monoclinic CoGe (space group C2/m), (100) surface, 5.8 Å film by optB86b-vdW (remark: doubtful: it includes the strain energy of another functional's geometry) -> surface energy σ 1.98 J m-2
KMnS2 (space group C2/c), (001) surface, 12.2 Å film by PBE -> surface energy σ 0.54 J m-2
YbBiSb (space group Amm2, No. 38), (010)-oriented surface, d_slab = 9.1 Å by PBE -> surface energy σ 0.68 J m-2
wurtzite indium antimonide, (112̄0)-oriented surface, d_slab = 7.0 Å by PBEsol (remark: doubtful: it includes the strain energy of another functional's geometry) -> surface energy σ 0.41 J m-2
Al2Ti (space group Fm-3m), (111) surface, 14.2 Å film by vdW-DF-cx (remark: doubtful: it includes the strain energy of another functional's geometry) -> surface energy σ 0.61 J m-2
ScZnAlO₄ (space group R3m, No. 160), (112̄0)-oriented surface, d_slab = 8.1 Å by MACE-MPA-0 (machine-learned potential) -> surface energy σ 0.41 J m-2
ZrAgZnC₂ (space group I4̄m2, No. 119), (100)-oriented surface, d_slab = 6.1 Å by PBE -> surface energy σ 0.76 J m-2
GaAlNP (space group Cm), (010) surface, 7.0 Å film by PET-OMAD-S (machine-learned potential) -> surface energy σ 0.84 J m-2